Simulation summary

Calculations on a neutral B interstitial (B_i) in intermetallic NaIn2 (P6/mmm) (36-atom cell, Na-rich growth conditions) with r²SCAN (remark: doubtful: it includes the strain energy of another functional's geometry) yield a defect formation energy of 2.03 eV. Calculations on NiAs-type SnCu(10-10) surface (14.3 Å thin film) with GGA-PBEsol yield a work function Φ of 4.36 eV. With DFT-LDA, we obtain for a sheet of 3R-MoSSe (4-layer-thick film) (remark: doubtful) a work function Φ of 5.94 eV. With WC, we obtain for Pt (Fm-3m) an electronic DOS in a window of about ±0.4 eV centered on the Fermi energy of 1.540 states/eV per atom. Calculations on the scandium aluminum indium nitride Sc5Al2InN8 (Cmm2) with GGA-PBE (remark: doubtful: it includes the strain energy of another functional's geometry) yield an E_form of -1.41 eV/atom. With GGA-PBEsol, we obtain for the hafnium titanium nitride HfTi3N4 (Cmmm) a theoretical E_gap of 0.00 eV. Calculations on intermetallic LaCeNi5Cu5 (Amm2) with SevenNet-0 (machine-learned potential) yield a Voigt–Reuss–Hill shear modulus of 38.53 GPa, a polycrystalline Young's modulus (Hill) of 104.6 GPa, a highest phonon frequency at q = 0 for the cell used in the calculation of 282.2 cm⁻¹ and an energy of mixing ΔE_mix (reference states: La2Ni5Cu5 and Ce2Ni5Cu5, both in space group Amm2) of 1.061 meV/atom. Calculations on AlGaAsSb (Pm) with r²SCAN yield a speed of sound (shear waves, polycrystal) of 2.861 km s⁻¹ and an elastic Debye temperature θD of 319.0 K.